First-principles data

## ZnTi<sub>3</sub>B<sub>4</sub> [P-6m2]
r2SCAN results
smallest cell that fits diamond(001) within 2%: 101 Å²
strain at the best simple match to diamond(001): 16.5 %

## Ti<sub>2</sub>SbP [P6<sub>3</sub>/mmc]
r2SCAN results
smallest cell that fits diamond(001) within 2%: 158 Å²

## Ta<sub>2</sub>YN<sub>4</sub> [Cmcm]
r2SCAN results
smallest cell that fits diamond(001) within 2%: 127 Å²
strain at the best simple match to diamond(001): 14.3 %